First-principles data

According to DFT (PBEsol), the (100) surface of Ag3Cd in Pnnm (10.0 Å film) has a mean distance to the nearest neighbour of 2.854 Å, a distance between the film's outermost nuclei of 8.736 Å and a shortest distance between two atoms of 2.821 Å. According to DFT (PBE), an intermetallic CoAgCu3(010) slab in Imm2 (5.5 Å slab) has a mean distance to the nearest neighbour of 2.546 Å, a distance between the film's outermost nuclei of 3.916 Å and a shortest distance between two atoms of 2.499 Å. At the r2SCAN meta-GGA level, the (100) surface of Pt2GeSi in Pmn21 (3.6 Å film) shows a mean distance to the nearest neighbour of 2.433 Å, a distance between the film's outermost nuclei of 2.947 Å and a shortest distance between two atoms of 2.394 Å. At the DFT (PBEsol) level, a rhombohedral elemental antimony(11-20) slab in R-3m (13.0 Å slab) shows a mean distance to the nearest neighbour of 2.862 Å, a distance between the film's outermost nuclei of 10.49 Å and a shortest distance between two atoms of 2.824 Å. At the DFT (PBEsol) level, a film, in (110) orientation, of lead tin telluride PbSnTe2 (film thickness ~10 Å, {100}-oriented with respect to the parent cubic axes, Ge in place of the outermost Sn) shows a mean distance to the nearest neighbour of 3.034 Å, a height between the outermost atoms of 6.297 Å and a distance from a replaced site to the nearest atom of the rest of the film of 2.820 Å. According to PBE+D3(BJ), a free-standing 2D crystal of MoSeTe in P21/m (N = 5 layers) has a mean distance to the nearest neighbour of 2.603 Å, a height between the outermost atoms of 29.89 Å and a mean spacing of the layers of 6.543 Å. At the r2SCAN meta-GGA level, a free-standing 2D crystal of MoTaSe2S2 shows a mean distance to the nearest neighbour of 2.468 Å, a height between the outermost atoms of 3.414 Å, a lattice constant a of 3.342 Å, a lattice constant b of 5.784 Å, a mean distance from Se to its 3 nearest neighbours of 2.574 Å and a mean distance from S to its 3 nearest neighbours of 2.431 Å. At the r2SCAN meta-GGA level, an intermetallic LiPd2Sn(110) slab in Fm-3m (6.6 Å slab) shows a mean distance to the nearest neighbour of 2.631 Å, a distance between the film's outermost nuclei of 4.772 Å and a shortest distance between two atoms of 2.499 Å.